Simulation summary

compound	symmetry	case	functional	remark	γ$_{surf}$ [J/m^2]
zinc-blende GaBi	F-43m	(110) surface	DFT (r2SCAN)	-	0.41
hexagonal Al$_3$IrZr$_2$	#194	(11-20) facet	DFT (r2SCAN)	-	1.93
Sc4C3	I-43d	(211) surface	DFT (r2SCAN)	may be polar	1.96
clinopyroxene zinc metasilicate	#15	(100) facet	r2SCAN+rVV10	-	1.20